Simulation summary

formula & space group & system & lab value & theory & remark & result \\
\hline
Nb11PdSr8BaTl3O40 & No. 6 & - & - & r²SCANh & - & volume 14.3 Å^3/atom \\
AlInSi2Se4S2 & No. 140 & - & - & HSE06 with spin-orbit coupling & - & theoretical band gap 1.74 eV \\
In2Zr4C3 & No. 164 & (0001)-oriented surface & - & r²SCAN+rVV10 & - & vacuum work function 4.32 eV \\
Mo2Ti3GeC4 & No. 194 & (10-13)-oriented surface & - & GGA-PBEsol & - & E_surf 2.38 J m-2 \\
WIrPt2 & I-4m2 & - & - & r²SCAN & - & theoretical band gap 0.00 eV \\
Th3CdGdCa4Br23 & No. 6 & - & - & r²SCAN+rVV10 & the magnetic order is undecided & maximum local moment m_max 6.99 μ_B; magnetic polarization J 0.09 T; energy advantage of parallel spin alignment over the best alternative arrangement -1 meV per magnetic atom \\
double perovskite NbInBa2O6 & - & - & - & HSE & - & magnetic moment per atom 0.00 μ_B/atom \\
GaScSiO5 & No. 62 & - & - & HSE & - & theoretical band gap 5.69 eV \\
CaOs2Ge2 & I4/mmm & - & - & GGA-PBEsol & - & density 10.57 g cm⁻³; energy relative to competing phases 94 meV per atom; total DOS at the Fermi energy 0.60 per eV per atom \\
hcp Pt & - & - & Pt (cubic, Fm-3m): density = 21450 kg/m³ (293 K); Pt (fcc, Fm-3m): cohesive energy = 5.84 eV per atom & r²SCAN & - & density 21.02 g cm⁻³; atomization energy per atom 5.62 eV/atom; total DOS at the Fermi energy 1.564 per eV per atom \\
ZrGd2O5 & No. 63 & - & - & r²SCAN & - & maximum local moment m_max 6.83 μ_B; magnetic polarization J 0.00 T; energy advantage of parallel spin alignment over the best alternative arrangement -4 meV per magnetic atom \\
RhZnCuO3 & No. 160 & (11-20)-oriented surface & - & r²SCAN & - & ionization energy 4.92 eV \\
defect chalcopyrite In2HgTe4 & - & interstitial Ag atom (Ag(i)) & - & r²SCAN+rVV10 & may include the filling of a band & binding energy of a single interstitial Ag atom -0.89 eV \\
SnRu3Zr4La & No. 129 & - & - & r²SCAN & - & heat of formation -0.68 eV/atom \\
Sr2La3Ge3 & P63/mcm & (0001) surface & - & r²SCAN & - & E_surf 0.63 J m-2 \\
calcium ferrite-type Al2MgO4 & No. 62 & (001)-oriented surface, against: GaN & - & HSE06, as a correction to r²SCAN & - & HSE06-calculated ionization energy (IE) 8.42 eV; electron affinity χ calculated with HSE06 1.24 eV \\